Computed values

## an O vacancy with added Cl near the interface of amorphous SiO2 on amorphous InGaZnO4 (model 2), 2.3 Å into the amorphous InGaZnO4 from interface 1
HISS results
remark: one site in one model; the defect moves or rebonds away from this site; an unsure charge correction; a lower structure may be missing; not checked against measurements
defect passivation energy, Cl2 molecule reference, mid-gap Fermi level of amorphous InGaZnO4 (negative = energy released): 0.99 eV
energy change on passivation from HCl, evolving 1/2 H2, with the Fermi level at midgap of amorphous InGaZnO4 (exothermic < 0): 2.00 eV

## gas-phase reaction ZrCl3(OSiMe3) → ZrCl3 + OSiMe3
PBE0-D3(BJ) results
remark: not checked against measurements
bond dissociation enthalpy at 298 K: 545.9 kJ mol⁻¹
ΔS_rxn at 298 K and 1 bar: 179 J/(mol K)

## (2×1)-reconstructed Si(100) surface with one H per dimer atom, of which 5.1 per nm² are then replaced with Br, recoil ejection of Br from the surface, 1.18 nm² slab at 0 K, outermost Br launched along the outward normal, 1 bond to substrate Si
r2SCAN results
remark: this method missed its lab check on differences between elements' cohesive energies
single-point removal energy of neutral Br with no geometry optimization: 3.59 eV

## Cl_O in amorphous In-Ga-Zn-O (In:Ga:Zn = 1:3:6), at an O site with original Zn–O bond lengths of 1.93, 1.98, 2.00 and 2.11 Å
HISS results
remark: a learned potential made the glass; not checked against measurements; one site in one model
charge-state transition level (+/-) under the CBM: -0.75 eV

## N on O's site in amorphous In-Zn oxide (In:Zn = 1:1), at an O site originally bonded to Zn at 1.87 Å, Zn at 1.95 Å, In at 2.03 Å, Fermi level at the conduction band minimum, against ½N2 and ½O2
HISS results
remark: a learned potential made the glass; not checked against measurements, and a related check on crystals missed; one site in one model
formation energy of the defect in the +1 charge state: 5.62 eV
formation energy of the defect in the -1 charge state: 3.92 eV

## zinc-blende-type GaN alloyed with Zr, with cation-site fractions of 12.5% Zr and 4.17% compensating vacancies, stress-free, Ga40Zr6N48 SQS supercell, one configuration
LDA results
remark: not checked against measurements
energy difference from the wurtzite phase, E − E_wurtzite: 40.4 meV per formula unit

## β-Si3N4(0001) with 6.0 NH2 and 6.0 NH per nm², C atom (in C13H17HfO; bonded to 3 C and Hf; one of 2 alike) of the adsorbed product of the step N-H* + Hf(MeCp)2Me(OMe) → N-Hf(MeCp)2(OMe)* + CH4, coverage 0.67 per nm²
r2SCAN ΔSCF on r2SCAN+rVV10 geometries results
remark: its lab check passed, but had no case like this; the product may have lower forms
C 1s BE (vs. E_vac of the adsorbate-free surface, one-point calibration to experiment): 289.08 eV

## amorphous In-Ga oxide (In:Ga = 1:5), O atom (neighbours Ga at 1.83 Å (which has 4 O), Ga at 1.90 Å (5 O), Ga at 1.94 Å (5 O); H at 2.26 Å; 2.26 Å from the defect) at interstitial H (charge 0; as H on metal; nearest metals Ga at 2.1 Å, Ga at 2.1 Å, Ga at 2.6 Å, Ga at 3.0 Å and Ga at 3.1 Å)
HSE06 on r2SCAN geometries results
remark: a learned potential made the glass; this form is never the stable one in HSE06
Ns↑ − Ns↓ in the atom's PAW sphere: 0.004 electrons
np↑ − np↓ within the atomic PAW sphere: 0.061 electrons